spin-polarised G₀W₀@HSE06 predicts that CdFeF$_{4}$ in I4/mcm (start: HSE06) has a HSE06+G0W0 offset of the lowest empty d level above the conduction band minimum of 1.87 eV.
spin-polarised G₀W₀@HSE06 gives chromium monoxide in C2/m (start: HSE06) a HSE06+G0W0 offset of the lowest empty d level above the conduction band minimum of 0.19 eV.